Computed values

C16H8N2 in P-1 / rVV10 (remark: doubtful: the cell isn't fully relaxed) / formation energy per atom: 0.00 eV/atom
Mo3SSe7Sn in Pm, no. 6 / rev-vdW-DF2 / formation energy per atom: -0.44 eV/atom
CH6F6N3Sb in R-3m, no. 166 / r2SCAN+D4 / formation energy per atom: -1.35 eV/atom
MgHg2Se3 in Cc / DFT-PBEsol / formation energy per atom: -0.52 eV/atom